First-principles data

vdW-DF2 gives the (001) facet of Sc2InN3 (space group P4/nmm, No. 129) (13.6 Å thin film) an electron affinity of 4.18 eV.
PET-OMat-S (machine-learned potential) predicts that Sr4Cu4BiSb3 (space group Imm2, No. 44) has a bulk modulus of 45 GPa.